MACE-MPA-0 (machine-learned potential) run on tetragonal TaMoCo₄Al₂ in P4/mmm, -0.75% biaxial strain in the (001) plane finished: E_strain = 0.170 meV per atom, average in-plane stress (tensile positive) = -0.266 GPa
MACE-MPA-0+D3(BJ) (machine-learned potential) run on monoclinic ordered Ga₀.₄Al₀.₆P in Cm, -0.75% uniaxial strain along [100] finished: E_strain = 0.489 meV per atom, σ_uniaxial (tensile > 0) = -1.034 GPa
r2SCAN+rVV10 run on beta-SnSe in Cmcm, +3% biaxial strain in the (001) plane finished: E_strain = 9.112 meV per atom, average in-plane stress (tensile positive) = 1.722 GPa
DFT-PBEsol run on Nb12WO33 in C2, +1% biaxial strain in the (100) plane, other dimensions held finished: E_strain = 2.972 meV per atom, average in-plane stress (tensile positive) = 3.494 GPa